First-principles data

formula & system & functional & remark & Fermi-contact hyperfine coupling a for silicon-29 [MHz] & silicon-29 dipolar hyperfine coupling constant (A∥ − A$_{iso}$)/2 [MHz] \\
\hline
c-elemental silicon & selenium on a lattice site next to germanium on a lattice site (Se$_\text{Si}$–Ge$_\text{Si}$), charge +1, spin 1/2, about C3v symmetry, nucleus: Si with 4 Si at 2.35 to 2.36 Å, 3.67 Å from the atom with the most spin, mean of 3 alike & PBEsol on HSE06 geometries & probably depends on the cell's size; the isotropic part lacks core polarization & -8.43 & -0.46 \\
4H-carborundum & ruthenium in an interstitial position (Ru$_\text{i}$), 4H polytype, charge +1, spin 1/2, about Cs symmetry, nucleus: Si with 4 C at 1.88 Å, 3.76 Å from the atom with the most spin & r²SCAN on HSE06 geometries & the isotropic part lacks core polarization & -29.8 & -2.18 \\